Computed values

A Ca_Pu center in PuNiGa in P31m, trigonal (substitution level 1/9) was studied in rVV10 (remark: not the ground state), where its DOS within ~0.4 eV of E_F equals 1.812 states/eV per atom, its spin polarization near E_F equals 67.92 %, its total magnetization of the cell equals 39.42 μ_B and its highest spin magnetic moment among all atomic sites equals 4.939 μ_B.

Zn7Al in P-6m2, hexagonal was studied in r2SCAN, where its DOS within ~0.4 eV of E_F equals 0.194 states/eV per atom.